Computed values

## wurtzite AlN in P63mc, Mg on Al's site next to Sc on Al's site, charge -1, atom: N with 2 Al at 1.83 Å, 1 Sc at 2.00 Å and 1 Mg at 2.04 Å, 2.0 Å from the defect
r2SCAN ΔSCF results
remark: such values missed their lab check
N 1s XPS chemical shift relative to the defect-free host: -1.44 eV
N 1s BE shift due to initial-state effects, relative to the perfect lattice: -1.24 eV
final-state contribution to the N 1s core-level shift relative to the perfect crystal: -0.20 eV

## hexagonal lanthanum oxide, substitutional nitrogen impurity at the oxygen site neighboring a substitutional nitrogen impurity at the oxygen site, charge +2, spin 1, on the O site with 6 La at a mean 2.73 Å and the O site with 4 La at a mean 2.39 Å, about Cs symmetry, nucleus: La with 6 O at 2.31 to 2.75 Å and 1 N at 2.70 Å, 2.7 Å from the atom with the most spin
PBEsol on HSE06 geometries results
site spin magnetisation (Voronoi-cell integration): 0.037 electrons

## substitutional antimony on an hafnium site in a-Hf41Si11N48, mean value over the sites sampled
r2SCAN meta-GGA results
remark: not checked against measurements; a learned potential made the glass; some hops differ from the host atom's; only 2 sites gave a value; sites were chosen for an easy hop of the host's atom
solute–vacancy binding energy for an adjacent Hf vacancy (positive = attraction): -0.84 eV
vacancy-assisted diffusion activation energy measured from the Hf self-diffusion value (difference of migration barriers, less the binding to the vacancy): 0.06 eV

## gaseous GeO(OH)2, name: dihydroxooxogermanium
binary-encounter-Bethe (BEB) theory on G0W0 levels//ωB97X-D3(BJ) results
remark: not checked against measurements
total electron-impact ionization cross section at 100 eV: 8.45 Å²
total electron-impact ionization cross section at 200 eV: 7.12 Å²
total electron-impact ionization cross section at 500 eV: 4.38 Å²
total electron-impact ionization cross section at 1000 eV: 2.71 Å²

## non-crystalline In–Ga–Zn oxide with [In]:[Ga]:[Zn] = 2:1:3, In atom (with a share of the trapped electrons; neighbours O at 2.12, 2.28, 2.34, 2.38 and 2.43 Å; nearest metal Zn at 2.77 Å; 2.74 Å from the defect) at interstitial H (charge -1; as a hydroxyl; nearest metals Zn at 2.5 Å, In at 2.5 Å, Zn at 2.5 Å, Zn at 2.6 Å and In at 2.7 Å)
HSE06 on r2SCAN geometries results
remark: such values missed their lab check, which had only other elements; a learned potential made the glass; it may ionize in a larger cell; metals trap two of the electrons, and in HSE06 such forms are almost never as stable as charge +1
¹¹⁵In nuclear quadrupole coupling constant (C_Q): -358 MHz
EFG asymmetry parameter η: 0.42

## reaction MoH2(EtCp)2* → MoH2(cyclo[C(CH2CH2)CHCHCHCH])(EtCp)* + H* on Mo(110) precovered with 9.1 H per nm², in-plane cell area 1.75 nm²
harmonic transition-state theory on rev-vdW-DF2 results
remark: this method missed its lab check on clean surfaces' barriers; an adsorbate's ring lies on the surface, and has nearly left its metal; may be too fast, as any rise to the separated fragments isn't counted
log10(k1/s⁻¹), forward step, T = 200 °C: 3.4
log10(k1/s⁻¹), forward step, T = 300 °C: 4.9
log10(k1/s⁻¹), forward step, T = 400 °C: 5.9

## initial complex formed between VCl4 and N2H4 in the gas phase before protolytic cleavage to V(NH2NH)Cl3 and HCl, doublet state
ωB97X-D3(BJ) results
d(V–Cl) for the bond broken by the reaction: 2.17 Å
V-Cl MBO (bond broken on reaction): 1.07
d(H–N) for the bond broken by the reaction: 1.02 Å
H-N MBO (bond broken on reaction): 0.98
V–N distance (bond formed in the reaction): 2.19 Å
Mayer bond order for the vanadium–nitrogen bond established in the course of the reaction: 0.54

## gaseous ZrClBr2, name: dibromochlorozirconium
G0W0@ωB97X-D3(BJ)//ωB97X-D3(BJ) results
remark: not checked against measurements
binding energy of occupied level 7, counted from the highest, with levels of like energy grouped: 12.7 eV
binding energy of occupied level 8, counted from the highest, with levels of like energy grouped: 13.4 eV
binding energy of occupied level 9, counted from the highest, with levels of like energy grouped: 23.8 eV
binding energy of occupied level 10, counted from the highest, with levels of like energy grouped: 24.7 eV
binding energy of occupied level 11, counted from the highest, with levels of like energy grouped: 38.0 eV
binding energy of occupied level 12, counted from the highest, with levels of like energy grouped: 38.6 eV

## amorphous ternary oxide containing indium and gallium in a mole ratio of 1 to 2, O atom (neighbours Ga at 1.86 Å (which has 5 O), Ga at 1.93 Å (5 O), In at 2.44 Å (6 O); 2.87 Å from the defect) at an O vacancy (charge +2; the missing O was bonded to 1 In and 2 Ga; nearest metals Ga at 2.1 Å, Ga at 2.4 Å, Ga at 2.8 Å, In at 3.2 Å and Ga at 3.4 Å)
r2SCAN meta-GGA results
remark: such values missed their lab check; a learned potential made the glass; includes a lasting rearrangement of the glass
nuclear quadrupole coupling constant C_Q of ¹⁷O: 5.48 MHz
EFG asymmetry parameter η: 0.39

## ZnInGaO4 (indium gallium zinc oxide) in R3m, aluminum interstitial, ordered structure, charge state +3, phonon-carrier scattering neglected, defect concentration 1×10²⁰ cm⁻³, directionally averaged
PBEsol (partly with r2SCAN force constants) + T-matrix and Boltzmann transport results
remark: the same calculation in r2SCAN missed its lab check on dopants that give free carriers; the defect's scattering is probably a little low; the real, disordered material conducts heat much less well
κ_lat at room temperature with defect-induced IFC changes alone (defect mass set to zero): 14.1 W/mK

## amorphous SiO2 with 4.1 F per nm², etch step (*O)2SiF2 + HF(g) + HF(g) → (*O)SiF3 + *OH + HF(g) (HF breaking the Si-O back bond, with a second HF as the proton's relay; once the site has reacted with 1 HF), at the Si that starts bonded to F at 1.56, F at 1.57, O at 1.60 and O at 1.60 Å, whose 1.60 Å bond breaks, 1.45 nm² cell
HSE06-D3(BJ)//r2SCAN+rVV10 with a ωB97M-V cluster correction results
remark: not checked against measurements; one patch of a glass that a learned potential made; one site of one small amorphous model; the surface is metastable, as it has a lower form
E(slab with both reactants co-adsorbed) − E(slab) − ΣE(isolated molecules): -0.74 eV
E(separated products) − E(separated reactants): -0.64 eV
reaction energy from separated reactants to adsorbed products: -0.99 eV
desorption energy E_des of the volatile product: 0.35 eV

## 4H-silicon carbide, substitutional vanadium impurity at the silicon site neighboring a substitutional beryllium impurity at the silicon site, charge-state-specific ground-state geometry
HSE06 hybrid DFT results
remark: not checked against measurements
Ω_rel at q = 0: 1.3 Å3
biaxial strain coefficient of the formation energy, (001) plane, tensile strain positive, charge state q = 0: -60 meV/%
strain derivative of the defect formation energy for uniaxial stress along [100] (tensile strain positive), charge state 0, minimum over defect orientations: -35 meV/%
dE_f/dε for uniaxial stress ∥ [100] (ε > 0 in tension, q = 0, max. over orientations): -13 meV/%

## aqueous cleavage of the Si-N bond of Si(OSi(OH)3)(OH)2-NHSiH3 (a cluster model of nitride with silica on it) by HF with HCl, associative reaction path, 1 M etchant as a preformed complex, 3 added explicit waters
B3LYP-D4/C-PCM results
remark: this method missed its lab check; ωB97M-V's Si-N barriers are far below those from measured etch rates
Gibbs free energy increase at 25 °C between the two points that define the ωB97M-V barrier: 16.9 kJ mol⁻¹

## regular Ge-Ge bond with added H and F near the interface of GeO2 on Ge(001), z = 1.1 Å into Ge, with z = 0 at interface 1
r2SCAN meta-GGA results
remark: one site in one model; this method missed its lab check
length of the Ge-H bond, charge 0: 1.533 Å
harmonic Ge-H stretch frequency at charge 0: 2108 cm^-1
anharmonic Ge–H stretch-mode frequency at charge state 0: 2044 cm^-1
Ge-D stretch frequency in the harmonic approximation, charge state 0: 1501 cm^-1
anharmonic Ge-D stretching frequency, charge state 0: 1469 cm^-1

## the aqueous cleavage of the B-O bond of BF2-OSi(OH)3 (a cluster model of borosilicate glass) by H2PO4⁻, 3 further explicit waters, etchant at 1 mol/L, an alternative to the lowest path found, associative path
PBE0-D3(BJ)/SMD//B3LYP-D4 results
remark: this method missed its lab check; rough, as a constrained structure stands in for a saddle
ΔG‡ at 25 °C (maximum rise in G from the reactants or any prior minimum): 76.0 kJ mol⁻¹

## amorphous In-Zn oxide (In:Zn = 1:3), O atom (bonded to 4 Zn at 1.94 to 2.05 Å), defect-free, quenched sample 7
r2SCAN with semicore states results
remark: such values missed their lab check; a learned potential made the glass
nuclear quadrupole coupling constant C_Q of ¹⁷O: 2.15 MHz

## product complex of the gas-phase ligand exchange MoOCl4 + Al(N(CH3)2)3 → MoO(N(CH3)2)Cl3 + Al(N(CH3)2)2Cl, total electron spin 0
ωB97X-D3(BJ) results
S − ΣS(free reactants) at 298 K, 1 bar: -193.1 J/(mol K)
net Hirshfeld charge on the first reactant moiety: 0.19 e

## Ag-decorated Σ13 [-111](431) symmetrical tilt boundary in fcc copper, 1.02 solute atoms/nm²
RPBE results
remark: the same calculation in r2SCAN missed its lab check
segregation energy at the most stable site, relative to the most stable site in bulk Cu (negative = bound): -0.53 eV

## complexation reaction [In(H2O)6]³⁺ + C6H18N4 = [In(C6H18N4)(H2O)2]³⁺ + 4 H2O in water, ligand, in any protonation state: triethylenetetramine
ωB97M-V/SMD//B3LYP-D4 with 12 explicit outer waters results
remark: this method missed its lab check; the method's mean absolute error on like measurements is 2.5 log units
common logarithm of the equilibrium binding constant at 25 °C: 21.7
standard Gibbs free energy of reaction at 25 °C: -124.0 kJ mol⁻¹

## clean c-TaN(100) with a distorted structure, C atom (bonded to 3 H and N; one of 6 alike) of intact adsorbed SiH(NMe2)3, 0.65 nm⁻² coverage
r2SCAN ΔSCF on r2SCAN+rVV10 geometries results
remark: not checked against measurements; the thin slab distorts; the surface is metastable, as it has a lower form; the slab is probably too thin, so it may be 0.4 eV off; the hole is probably overscreened in this small cell; a charge-transfer final state, so the main line may lie higher
C 1s CLS (ref.: C bonded to 3 H and N in SiH(NMe2)3 gas, WF of adsorbate-free surface added): -0.68 eV
final-state (screening) part of the C 1s shift (relative to C bonded to 3 H and N in gaseous SiH(NMe2)3, after adding the adsorbate-free surface's work function): -1.41 eV

## CdTe (cadmium telluride) in F-43m, S_Te at the Te core of the 30° Shockley partial dislocation, dislocation with b = 1/6⟨112⟩ and u = ⟨110⟩ on the (111) slip plane, lowest-energy core found, one defect per 18.5 Å of dislocation
r2SCAN meta-GGA results
remark: this method missed its lab check in Si
defect–dislocation interaction energy, attraction counted as positive, Fermi energy 0.51 eV above the valence band edge: 0.21 eV
defect–dislocation interaction energy, attraction counted as positive, Fermi energy 1.12 eV above the valence band edge: 0.13 eV

## amorphous ternary oxide containing indium and gallium in a mole ratio of 1 to 5, Ga atom (bonded to 5 O; 3.89 Å from the defect) at an O vacancy holding one H (charge +1; as H on metal; the missing O was bonded to 3 Ga; nearest metals Ga at 1.9 Å, Ga at 2.2 Å, Ga at 2.5 Å, Ga at 3.4 Å and Ga at 3.4 Å)
LAK on r2SCAN geometries results
remark: such values missed their lab check; a learned potential made the glass; includes a lasting rearrangement of the glass
C_Q(⁷¹Ga): 20.9 MHz

## amorphous SiO2 on amorphous InGaZnO4 (model 2), added F atom (bonded to 1 Si at 1.57 Å; 2.8 Å into the amorphous SiO2 from the interface) at an O vacancy with added 2 F (charge 0; 5.3 Å into the amorphous SiO2 from the interface) in a stack
HSE06 ΔSCF results
remark: atoms' shifts narrowly missed their lab check; one small model of the interface
F 1s core-electron binding energy (CEBE) relative to Ev of amorphous InGaZnO4, after one-point calibration to experiment: 683.94 eV

## diamond-cubic Ge in Fd-3m, S on Ge's site next to Sn on Ge's site, in its lowest form at each charge
HSE06 hybrid DFT results
(+1/0) level relative to the valence band maximum: 0.51 eV
pressure dependence of the (+1/0) level above EV, d(ET − EV)/dP: -19 meV/GPa
rate of change with pressure of EC − ET for the (+1/0) level: 70 meV/GPa

## bare W(110) surface, surface W atom (bonded to 10 W, and to B and Cl of the adsorbate; level with the adsorbate-free surface's top heavy atom; one of 2 alike) beside the adsorbed product of the step BCl3 → BCl2* + Cl*, 0.88 nm⁻² coverage
RPBE ΔSCF on r2SCAN+rVV10 geometries results
remark: its lab check passed, but had no case like this; the product may have lower forms
BE(W 4f7/2) relative to the Fermi edge with single-line experimental calibration: 31.27 eV
W 4f7/2 core-level shift with respect to the substrate line: -0.12 eV

## Si(100)-(2×1):H with one H bonded to each Si of every dimer, band of the skeletal bend at C bonded to two C and O (mixed with the rock of CH3 bonded to C; C-C stretch of CH bonded to two C; the highest in wavenumber of 4 such; 2 modes per cell) at the reacting site after the step Si-H* + Ir(acac)3 → Si-Ir(acac)2* + Hacac, in-plane cell area of 1.2 nm²
r2SCAN+rVV10 results
remark: the product may have lower forms
relative contribution of the named vibration to the band: 44 %

## zinc-blende Si0.5Ge0.5 in F-43m, substitutional cadmium impurity at the silicon site, an ordered alloy, charge 0, spin 1, about C3v symmetry, nucleus: Si with 4 Ge at 2.36 to 2.41 Å, 2.36 Å from the atom with the most spin, mean of 3 alike
HSE06 hybrid DFT results
remark: the ground state is unsure; probably depends on the cell's size; the isotropic part lacks core polarization
Si-29 contact hyperfine constant: 3.96 MHz
axial component b of the ²⁹Si hyperfine tensor (A∥ = a + 2b): -0.70 MHz

## gas-phase dissociation ZrCl4(NCMe) → ZrCl4 + MeCN, NCMe: acetonitrile
CCSD(T)//ωB97X-D3(BJ) results
remark: not checked against measurements
bond dissociation energy at 0 K: 0.73 eV

## α-alumina in R-3c, substitutional yttrium impurity at the aluminum site neighboring a substitutional gallium impurity at the aluminum site, charge -1, spin 1/2, about C1 symmetry, nucleus: Ga with 4 O at 1.88 to 2.23 Å, part of the defect and with the most spin
HSE06 hybrid DFT results
remark: this charge is never the stable one
site spin magnetisation (Voronoi-cell integration): 0.414 electrons
s contribution to the site's PAW-sphere spin magnetisation: 0.340 electrons
integrated p spin density inside the atomic PAW sphere: 0.061 electrons
atomic d spin population ρd (PAW sphere): 0.002 electrons

## dissociation of adsorbed HCOOH into adsorbed HCOO and H on Rh(111) at an EtCp precoverage of 1.9 nm⁻², in-plane cell area 1.57 nm²
rev-vdW-DF2 results
O–H distance in the transition state, breaking bond: 1.36 Å
abs(ν_imag) at the TS, rigid slab: 925 cm^-1
q_Bader(ads) at the TS: -0.37 e
zero-point energy contribution to the forward activation barrier: -0.17 eV

## ZnO(10-10) (wurtzite), hydroxylated, with 3.0 terminal OH/nm², 3.0 bridging OH/nm² and 3.0 H2O/nm², Si atom (in C4H13N2Si; bonded to H and 2 N, and to O of the surface) of the adsorbed product of the step O-H* + SiH(NMe2)3 → O-SiH(NMe2)2* + HNMe2, 0.75 nm⁻² coverage
r2SCAN ΔSCF on r2SCAN+rVV10 geometries results
remark: its lab check passed, but had no case like this; the product may have lower forms
Si 2p3/2 core ionization energy (relative to the vacuum level of the surface with no adsorbate, calibrated using one experimental peak): 105.73 eV

## β-phase Si3N4 (10-10) surface functionalized with NH2 at 4.5 groups/nm² and NH at 4.5 groups/nm², etch step (*N)2Si(OH)2 + H2O(g) → (*N)Si(OH)3 + *NH (H2O breaking the Si-N back bond; once the site has reacted with 1 H2O), simulation cell of 1.32 nm²
HSE06-D3(BJ)//r2SCAN+rVV10 with a ωB97M-V cluster correction results
remark: r2SCAN+rVV10 missed its lab check on barriers; a lower path may exist
forward barrier from the adsorbed state: 2.45 eV
transition-state energy relative to the separated reactants: 1.84 eV
reverse activation barrier: 2.04 eV